ωB97M(2) with measured sublimation enthalpies and rev-vdW-DF2's formation energy of the solid gives the reaction 2 MoOCl4(g) + 2 SiH3CH3(g) → MoSi2(s) + MoO2Cl2(g) + 3 Cl2(g) + 3 H2(g) + 2 CH3(g) (remark: the same calculation in ωB97M-V missed its lab check) a 298 K reaction enthalpy of 7.89 eV.
ωB97M-V with measured sublimation enthalpies gives the reaction Cu(hfac)(cod)(g) + AlH3(N(CH3)3)(g) → Cu(s) + AlH2(hfac)(g) + cod(g) + N(CH3)3(g) + 1/2 H2(g) (cod: 1,5-cyclooctadiene, hfac: hexafluoroacetylacetonate) (remark: this method missed its lab check) a 298 K reaction enthalpy of -0.98 eV.
CCSD(T) with measured sublimation enthalpies and rev-vdW-DF2's formation energy of the solid predicts that the reaction Ru(CO)5(g) + Al(CH3)3(g) → RuAl(s) + 3/2 C2H6(g) + 5 CO(g) has a 298 K reaction enthalpy of -0.16 eV.
ωB97M(2) with measured sublimation enthalpies predicts that the reaction 1/2 [NiCl2]2(g) + chd(g) → Ni(s) + C6H6(g) + 2 HCl(g) (chd: 1,3-cyclohexadiene) (remark: the same calculation in ωB97M-V missed its lab check) has a 298 K reaction enthalpy of -0.62 eV.
ωB97M(2) with measured sublimation enthalpies and rev-vdW-DF2's formation energy of the solid gives the gas-to-solid reaction forming one NiAl(s) from Ni(CH₂CHCH₂)₂(g) and 3 Al(CH₃)₃(g), with 2 Al(CH₂CHCH₂)(CH₃)₂(g) and 5 CH₃(g) as by-products (remark: the same calculation in ωB97M-V missed its lab check) a 298 K reaction enthalpy of 7.87 eV.
CCSD(T) with measured sublimation enthalpies gives the reaction Ru(chd)(CO)3(g) + 1/3 O3(g) → Ru(s) + C6H6(g) + 3 CO(g) + H2O(g) (chd: 1,3-cyclohexadiene) a 298 K reaction enthalpy of -1.46 eV.
ωB97M-V with measured sublimation enthalpies gives the reaction Pt(MeCp)(CH3)3(g) + 4 chd(g) → Pt(s) + MeCpH(g) + 4 C6H6(g) + 2 H2(g) + 3 CH4(g) (MeCpH: 1-methylcyclopentadiene, chd: 1,3-cyclohexadiene) (remark: this method missed its lab check) a 298 K reaction enthalpy of -4.68 eV.
ωB97M(2) with measured sublimation enthalpies gives the reaction Mo(PhMe)2(g) + 20/3 (CH3)2NNH2(g) → Mo(s) + 20/3 CH3NCH2(g) + 20/3 HCN(g) + 22/3 CH4(g) (remark: the same calculation in ωB97M-V missed its lab check) a 298 K reaction enthalpy of 1.49 eV.
ωB97M-V with measured sublimation enthalpies and rev-vdW-DF2's formation energy of the solid predicts that the reaction 3/2 [Cu(iPr-amd)]2(g) + 4 Al(CH3)3(g) → Cu3Al(s) + 3 Al(iPr-amd)(CH3)2(g) + 3 C2H4(g) + 3 H2(g) (iPr-amd: N,N'-diisopropylacetamidinate) (remark: this method missed its lab check) has a 298 K reaction enthalpy of -3.82 eV.
CCSD(T) with measured sublimation enthalpies and rev-vdW-DF2's formation energy of the solid gives the reaction Ru(acac)2(CO)2(g) + 3 [AlH(CH3)2]2(g) → RuAl6(s) + 2 CH3CCC(CH3)O(g) + 2 CO(g) + H2(g) + 10 CH3(g) + 2 CH4(g) + 2 H2O(g) (acac: acetylacetonate) a 298 K reaction enthalpy of 20.02 eV.
ωB97M(2) with measured sublimation enthalpies and rev-vdW-DF2's formation energy of the solid predicts that the reaction Co(iPr-dad)2(g) + 2 SiH3Cl(g) → CoSi2(s) + 2 iPr-dad(g) + 2 H2(g) + 2 HCl(g) (iPr-dad: 1,4-diisopropyl-1,4-diazabutadiene) (remark: the same calculation in ωB97M-V missed its lab check) has a 298 K reaction enthalpy of 0.35 eV.
CCSD(T) with measured sublimation enthalpies and rev-vdW-DF2's formation energy of the solid gives the reaction 5 TaF5(g) + 10.16 SiHCl3(g) + 11.97 H2(g) → Ta5Si3(s) + 60/17 SiF4(g) + 3.627 SiHF3(g) + 518/17 HCl(g) a 298 K reaction enthalpy of 10.06 eV.
CCSD(T) with measured sublimation enthalpies gives deposition of solid Rh from gaseous RhF₆ and CH₃CH₂OH by RhF₆ + 3 CH₃CH₂OH → Rh + 3 CH₃CHO + 6 HF, with all other species gaseous a 298 K reaction enthalpy of -8.51 eV.
ωB97M(2) with measured sublimation enthalpies and rev-vdW-DF2's formation energy of the solid predicts that TiSi₂(s) deposition via Ti(N(CH₃)₂)4(g) + 2 SiH₂Cl₂(g) → TiSi₂(s) + 2 HN(CH₃)₂(g) + 2 CH₃NCH₂(g) + 4 HCl(g) (remark: the same calculation in ωB97M-V missed its lab check) has a 298 K reaction enthalpy of 4.70 eV.